Task: estimate the GFN1-xTB (tight binding) result for Al6PAs5 (space group P3m1).
Answer: minimum optical phonon frequency ω_min at the Γ point (imaginary modes negative) 36.59 cm-1

Q: What does RPBE give for WC-type NbN (ε_biax = -2.4% in the (0001) plane)?
A: The minimum optical phonon frequency ω_min at the Γ point (imaginary modes negative) is 522.2 cm-1.